rev-vdW-DF2 + harmonic transition-state theory gives diffusion of N toward the bulk at the stepped Rh(211) surface (N coverage 1.4 atoms/nm², from the most stable surface site to the most stable subsurface site up to 2.15 Å deep) (remark: this method missed its lab check) a log10 of the rate constant in s⁻¹ (200 °C) of -3.6, a log10 of the rate constant in s⁻¹ (300 °C) of -0.7 and a log10 of the rate constant in s⁻¹ (400 °C) of 1.3.

r2SCAN+rVV10 + harmonic transition-state theory on rescaled rev-vdW-DF2 geometries and vibrations gives outward diffusion of F at the Si-terminated TaSi2(10-12) surface (the most weakly bound atom of an adsorbed layer of 4.9 F atoms/nm² (5 per cell), with the others left on the surface, from its most stable site up to 2.15 Å deep to that on the surface) (remark: not checked against measurements; a host atom moved far off its site) a log10 of the rate constant in s⁻¹ (200 °C) of 9.2, a log10 of the rate constant in s⁻¹ (300 °C) of 9.8 and a log10 of the rate constant in s⁻¹ (400 °C) of 10.3.

BEEF-vdW + harmonic transition-state theory on rescaled rev-vdW-DF2 geometries and vibrations predicts that inward O diffusion at Ru(0001) (15.7 O/nm² (9/cell), weakest-bound adatom, surface → subsurface (≤ 2.15 Å deep), most stable site of each, rest on the surface) (remark: not checked against measurements) has a log10 of the rate constant in s⁻¹ (200 °C) of -36.4, a log10 of the rate constant in s⁻¹ (300 °C) of -27.8 and a log10 of the rate constant in s⁻¹ (400 °C) of -21.7.

rev-vdW-DF2 + harmonic transition-state theory gives inward diffusion of O at the TiN(100) surface (O coverage 1.4 atoms/nm², from the most stable surface site to the most stable subsurface site up to 2.15 Å deep) (remark: not checked against measurements) a log10 of the rate constant in s⁻¹ (200 °C) of -22.1, a log10 of the rate constant in s⁻¹ (300 °C) of -16.0 and a log10 of the rate constant in s⁻¹ (400 °C) of -11.8.

r2SCAN+rVV10 + harmonic transition-state theory on rescaled rev-vdW-DF2 geometries and vibrations gives inward diffusion of H at the Al-terminated Al3Ti(110) surface (1.4 H atoms/nm², from its most stable site up to 2.15 Å deep to that 2.15 to 5 Å deep, no tunneling) (remark: not checked against measurements) a log10 of the rate constant in s⁻¹ (200 °C) of 10.7, a log10 of the rate constant in s⁻¹ (300 °C) of 11.1 and a log10 of the rate constant in s⁻¹ (400 °C) of 11.4.

transition-state theory on r2SCAN+rVV10 gives the reaction Si-N + H2 → Si-H + H-N of one molecule with one Si-N bond in amorphous Si₄₆N₃₂C₂₆H₂₈ (SiCN:H, [H] = 21 at.%) (at one 1.84 Å bond picked for a low product, with the attacked Si bonded to 1 N and 3 C, and the leaving N to 3 Si at angles of 84° and 132° to the bond) (remark: not checked against measurements; the glass is a bond-switching model; this glass's gap and easiest reactions may be those of defects; may be several orders of magnitude too high; no tunnelling or back reaction) a log10 of the rate constant in s⁻¹ (once the molecule is beside the bond, 25 °C) of -12.4 and a log10 of the rate per bond in s⁻¹ (in equilibrium with the gas at 1 bar, 25 °C) of -15.2.

BEEF-vdW + harmonic transition-state theory on rescaled rev-vdW-DF2 geometries and vibrations gives B diffusion toward the bulk at the Si-terminated PtSi(011) surface (b < a < c, 1.3 B/nm², surface to ≤ 2.37 Å subsurface, most stable sites) (remark: not checked against measurements; metastable, as a structure with a displaced host atom lies lower; a lower route may have been missed; a lower minimum on the outer side makes the barrier from there higher; the saddle leads to a state with a displaced host atom) a log10 of the rate constant in s⁻¹ (200 °C) of 0.7, a log10 of the rate constant in s⁻¹ (300 °C) of 2.9 and a log10 of the rate constant in s⁻¹ (400 °C) of 4.4.

rev-vdW-DF2 + harmonic transition-state theory gives inward S diffusion at Nb(110) (S areal density 1.6 nm⁻², from the energetically preferred site in the top 2.15 Å to that 2.15–4.3 Å below the surface) (remark: not checked against measurements; a host atom moved far off its site) a log10 of the rate constant in s⁻¹ (200 °C) of -7.5, a log10 of the rate constant in s⁻¹ (300 °C) of -4.0 and a log10 of the rate constant in s⁻¹ (400 °C) of -1.5.

transition-state theory on r2SCAN+rVV10 gives the reaction Si-O + H2S → Si-SH + H-O of one molecule with one Si-O bond in borophosphosilicate glass (Si₂₈B₆P₄O₇₅, B:P:Si = 3:2:14) (attack on Si bonded to 4 O, cleaving one typical 1.62 Å bond to O that bridges 2 Si at 136°) (remark: not checked against measurements; the glass is a bond-switching model; may be several orders of magnitude too high; no tunnelling or back reaction) a log10 of the rate constant in s⁻¹ (once the molecule is beside the bond, 25 °C) of -15.8 and a log10 of the rate per bond in s⁻¹ (in equilibrium with the gas at 1 bar, 25 °C) of -33.9.

transition-state theory on r2SCAN+rVV10 gives the reaction Si-O + HCl → Si-Cl + H-O of one molecule with one Si-O bond in amorphous SiOₓ with x = 1.75 (modelled as Si40O70) (at one 1.64 Å bond picked for a low product, with the attacked Si bonded to 3 O and 1 Si, and the leaving O to 2 Si at an angle of 139° to the bond) (remark: not checked against measurements; the glass is a bond-switching model; may be several orders of magnitude too high; rough, as the saddle's unstable mode wasn't resolved; no tunnelling or back reaction) a log10 of the rate constant in s⁻¹ (once the molecule is beside the bond, 25 °C) of 4.3 and a log10 of the rate per bond in s⁻¹ (in equilibrium with the gas at 1 bar, 25 °C) of -14.8.

rev-vdW-DF2 + harmonic transition-state theory predicts that nitrogen out-diffusion at the Si-terminated MnP-type RhSi(011) surface (axes b < a < c, N adlayer of 5.1 atoms/nm² (4 per cell), minimum-energy site ≤ 2.15 Å deep → minimum-energy surface site, for the most weakly bound atom with the rest left on the surface) (remark: not checked against measurements; the saddle leads to a state with another adatom moved) has a log10 of the rate constant in s⁻¹ (200 °C) of 1.3, a log10 of the rate constant in s⁻¹ (300 °C) of 3.4 and a log10 of the rate constant in s⁻¹ (400 °C) of 4.8.

transition-state theory on r2SCAN+rVV10 predicts that the reaction Si-H + HBr → Si-Br + H2 of one molecule with one Si-H bond in hydrogenated amorphous silicon carbide (a-SiC:H, 42 at.% H, Si₄₀C₄₄H₆₀ cell) (for one typical Si–H bond of length 1.48 Å, with Si bound to 1 H and 3 C and the departing H bound to 1 Si) (remark: not checked against measurements; the glass is a bond-switching model; may be several orders of magnitude too high; no tunnelling or back reaction) has a log10 of the rate constant in s⁻¹ (once the molecule is beside the bond, 25 °C) of -7.7 and a log10 of the rate per bond in s⁻¹ (in equilibrium with the gas at 1 bar, 25 °C) of -25.0.